Computed values

Crystal; Space group; Case; Functional; Remark; Result
IrCu3; Pm-3m, #221; -; SevenNet-0 (machine-learned potential); -; K0 190 GPa
BeMg4Se3Te2; Imm2, #44; -; MACE-MPA-0 (machine-learned potential); -; lowest Γ-point phonon frequency excluding acoustic modes (imaginary reported as negative) 34.43 cm⁻¹
Au5AgGa; P4/mmm, #123; -; TM; doubtful: it includes the strain energy of another functional's geometry; formation energy 0.0 eV atom⁻¹
Ni3Si; P63/mmc; -; PBEsol+DMFT; -; "largest long-lived d-shell local moment in the paramagnetic state 0.064 μB; maximum equal-time d-shell moment 0.996 μB; quasiparticle mass enhancement 1/Z 1.371"
CsMgBiBr6; P312, #149; -; LDA; -; hole effective mass (harmonic mean over directions) 2.504 m0
In2AuSn2; P3m1, #156; -; GGA-PBEsol; -; cell volume per atom 26 Å^3/atom
MnInAl; P42/mmc, #131; -; HSE; "not the ground state; doubtful; without LO-TO splitting"; maximum zone-center phonon frequency (no LO-TO splitting) 279 cm⁻¹
TiRhPtAu; Pmmm, #47; -; r2SCAN+SOC; doubtful: the average over energy may be far from the value at the Fermi level itself, and can even change the other way; density of states within about 0.2 eV of the Fermi energy 0.340 states/eV per atom
SnCd4Se2Te3; Cm, #8; on the lattice of SnGe4Se2Te3; GGA-PBEsol; -; "mean distance to the closest neighbouring atom 2.901 Å; Cd-site bond length averaged over the 6 nearest neighbours 2.916 Å"
ZrInZn2; I-4m2, #119; -; MACE-MPA-0 (machine-learned potential); -; "G_VRH 20.36 GPa; polycrystalline Young's modulus (Hill) 56.22 GPa; elastic constant C11 104.7 GPa; elastic constant C12 101.2 GPa; elastic constant C13 50.35 GPa; elastic constant C33 104.7 GPa"
Hf3C2F; P-3m1, #164; -; GGA-PBEsol; -; "density of states within about 0.2 eV of the Fermi energy 0.333 states/eV per atom; G_VRH 59.34 GPa; polycrystalline Young's modulus (Hill) 157.8 GPa; elastic constant C11 323.1 GPa; elastic constant C12 131.1 GPa; elastic constant C13 93.84 GPa"
La4Y2O9; P3m1, #156; -; r²SCAN; without LO-TO splitting; maximum zone-center phonon frequency (no LO-TO splitting) 559 cm⁻¹
ZrS; P4/nmm; -; r²SCAN; -; "density of states within about 0.2 eV of the Fermi energy 0.621 states/eV per atom; mean Fermi velocity ⟨vF⟩ 5.092 10⁵ m/s"
La2PtCu; Amm2, #38; -; r²SCAN; -; cell volume per atom 25 Å^3/atom
WAlN2; P3m1, #156; -; PET-MAD-S 1.6 (machine-learned potential); without LO-TO splitting; maximum zone-center phonon frequency (no LO-TO splitting) 841 cm⁻¹
KTaAs2; I-42d, #122; +1.6% biaxial strain in the (001) plane, other dimensions held; HSE; -; lowest Γ-point phonon frequency excluding acoustic modes (imaginary reported as negative) 23.19 cm⁻¹